First-principles data

LDA run on trigonal Hf1 S4 Zr1 [P-3m1] finished: mh* (harmonic average over directions) = 0.600 m0
PBE+D3(BJ) run on trigonal I1 Sb1 Ta1 [P3m1] finished: calculated electronic band gap = 0.00 eV
LDA run on Li2SbNbO6 [R-3] finished: CBM effective mass = 0.76 m0
SevenNet-0 (machine-learned potential) run on tetragonal Ga2 P1 Sb1 [P-4m2] finished: arithmetic mean of the Voigt and Reuss shear moduli = 19.56 GPa, E_Hill = 52.32 GPa, elastic constant C11 = 80.50 GPa, elastic constant C12 = 33.87 GPa, elastic constant C13 = 43.30 GPa, elastic constant C33 = 82.43 GPa
PBE+D3(BJ) run on trigonal S5 Se3 Ti4 [P3m1] finished: theoretical density = 4.226 g/cc, nearest-neighbor distance averaged over all atoms = 2.470 Å, length of lattice vector a = 3.363 Å, c = 23.61 Å, average of the 6 shortest interatomic distances from the Ti site = 2.477 Å
LDA run on trigonal Ga1 In1 Sb2 [P3m1] (remark: without LO-TO splitting) finished: highest phonon wavenumber at q = 0 (without LO–TO splitting) = 210 cm^-1
PBEsol run on GaAl2P2N [P3m1] (remark: without LO-TO splitting) finished: highest phonon wavenumber at q = 0 (without LO–TO splitting) = 660 cm^-1
PBEsol run on KCrO2 [C2/m] (remark: doubtful) finished: CBM effective mass = 2.18 m0
SevenNet-l3i5 (machine-learned potential) run on rhombohedral Mg1 O6 Sn2 Zn1 [R3] finished: compression modulus = 141 GPa
PBE run on cubic Cr2 Cs1 O6 [Fd-3m] finished: magnetic moment per atom = 0.11 μB/atom
PBEsol run on monoclinic Co3 Fe3 Ni4 Pd2 [Cm], uniaxially strained by +3.6% along [100] finished: mean atomic volume = 11.6 A^3/atom
r2SCAN run on tetragonal Co1 Fe8 O16 Zn3 [P-4m2] finished: magnetic moment per atom = 1.32 μB/atom
BLYP run on tetragonal C3 Ge2 Pb5 [I-4m2], 3 GPa finished: density of states N(E) averaged over approximately EF ± 0.2 eV = 0.326 states/eV per atom
PBEsol run on BeZn2S2Se [P3m1] finished: static dielectric constant = 9.1
PBEsol run on cubic Ba1 O6 Sb1 Ta1 [F-43m], cell parameters taken from SrTaSbO6 finished: nearest-neighbor distance averaged over all atoms = 2.058 Å, average of the 12 shortest interatomic distances from the Ba site = 2.785 Å
PBEsol+U run on hexagonal rubidium nickel fluoride [P6_3/mmc] finished: calculated electronic band gap = 4.68 eV
PBEsol run on tetragonal Ca2 La1 N4 Ta1 [I-4m2] (remark: doubtful) finished: density of states N(E) averaged over approximately EF ± 0.2 eV = 0.049 states/eV per atom
WC run on rhombohedral Al2 As1 Sb1 [R3m], (0001) plane strained biaxially by -2.4% (remark: doubtful: it includes the strain energy of another functional's geometry) finished: E_strain = 0.728 meV atom⁻¹
r2SCAN run on GeSc2Se2Te2 [I-4m2] finished: mean atomic volume = 26.6 A^3/atom
PBE run on TaWSi4 [C2/m], +1.2% biaxial strain in the (010) plane finished: longest Si bond length in the first coordination shell = 2.716 Å, strain perpendicular to the (010) plane = -0.927 %
MACE-MPA-0 (machine-learned potential) run on RhTi5Al6 [P4/mmm] finished: lowest zone-center optical phonon frequency (negative if imaginary) = 66.08 cm^-1
MACE-MPA-0 (machine-learned potential) run on tetragonal F6 Mn1 Na1 V1 [P4_2nm] finished: compression modulus = 67 GPa
PBE run on monoclinic Ge1 Ni1 Pt1 Si1 [P2_1/m] finished: enthalpy of formation = -0.49 eV atom⁻¹
LDA run on rhombohedral Cd1 O2 Zn1 [R3m] finished: lowest zone-center optical phonon frequency (negative if imaginary) = 28.54 cm^-1
r2SCAN run on monoclinic Co3 Ge1 Nb3 Si2 Sn1 [Pm], uniaxially strained by +1% along [100] (remark: doubtful: the cells may differ in a second way, such as a distortion that only some of them made, so their differences needn't come from the stated change) finished: unit-cell edge length b = 3.615 Å, c = 6.898 Å, shortest center-to-vertex distance in the Co coordination polyhedron = 2.221 Å, longest Co bond length in the first coordination shell = 2.627 Å, avg. transverse strain εT = -0.395 %
PBE+D3(BJ) run on SnCuO2, sheet, -1.2% uniaxial strain in its plane, at right angles to a shortest lattice vector finished: 2D uniaxial stress σ (positive in tension) = -0.688 N/m
PBEsol run on trigonal Se1 Sn3 Te2 [P-3m1], 2 GPa finished: ΔV/V0 = -3.664 %
PBEsol run on YSc3InN5 [Cm] finished: mh* (harmonic average over directions) = 0.527 m0
PBE+D3(BJ) run on trigonal Se7 Te1 V2 W2 [P3m1] finished: magnetic moment per atom = 0.14 μB/atom
r2SCAN run on SiSn [R3m] finished: density of states N(E) averaged over approximately EF ± 0.2 eV = 0.096 states/eV per atom
PBE run on tetragonal Ca1 Mo1 O4 Sr1 [I4mm], cell parameters taken from SrCaRuO4 finished: nearest-neighbor distance averaged over all atoms = 2.083 Å, average of the 6 shortest interatomic distances from the Mo site = 1.986 Å
PBE run on rhombohedral Al3 In1 P4 [R3m] finished: enthalpy of formation = -0.51 eV atom⁻¹